Within r2SCAN+rVV10, Cd3O2S (space group Cc) is found to have a calculated E_g^dir of 0.38 eV. BaSr2PbF8 (space group I4/mmm) was studied in HSE, where its calculated E_g^dir equals 6.97 eV and its bandgap calculated with spin–orbit coupling (SOC) equals 6.20 eV. Within HSE, Tl2SiS3 (space group P-1) is found to have a calculated E_g^dir of 2.77 eV and a bandgap calculated with spin–orbit coupling (SOC) of 2.52 eV. When it is measured, the band gap is 2.6 eV. SnSeS2 (space group P21/m) was studied in r2SCAN+rVV10, where its calculated E_g^dir equals 0.32 eV. Within HSE, Sb2O2(SeO4) (space group C2/c) is found to have a calculated E_g^dir of 4.09 eV, a bandgap calculated with spin–orbit coupling (SOC) of 3.90 eV, a ρ of 4.68 g cm⁻³ and an E_hull (compound itself excluded from the hull) of 171 meV per atom. K2Sn2O3 (space group R-3m) was studied in HSE06+D3, where its calculated E_g^dir equals 1.54 eV, its bandgap calculated with spin–orbit coupling (SOC) equals 1.44 eV, its ρ equals 4.27 g cm⁻³ and its E_hull (compound itself excluded from the hull) equals 9 meV per atom. Measurements on K2Sn2O3 (R-3m) find a density of 3.98 g/cm³ (rhombohedral). Within r2SCAN0, HfSnF6 (space group Fm-3m) is found to have a calculated E_g^dir of 6.76 eV, a ρ of 4.02 g cm⁻³ and an E_hull (compound itself excluded from the hull) of 84 meV per atom. Lu(SeO3)F (space group P21/m) was studied in HSE, where its calculated E_g^dir equals 5.64 eV, its bandgap calculated with spin–orbit coupling (SOC) equals 5.53 eV, its ρ equals 5.50 g cm⁻³ and its E_hull (compound itself excluded from the hull) equals -18 meV per atom. Within HSE, BaZnS2 (space group Pnma) is found to have a calculated E_g^dir of 2.87 eV and a bandgap calculated with spin–orbit coupling (SOC) of 2.86 eV. Hg2CdTe2Se (space group P3m1) was studied in HSE, where its calculated E_g^dir equals 0.17 eV and its bandgap calculated with spin–orbit coupling (SOC) equals 0.00 eV. Within r2SCANh, Ag2CdSiO4 (space group I-4) is found to have a calculated E_g^dir of 1.93 eV, a ρ of 6.58 g cm⁻³ and an E_hull (compound itself excluded from the hull) of 67 meV per atom. GaGeO3 (space group P-31m) was studied in HSE, where its calculated E_g^dir equals 3.97 eV.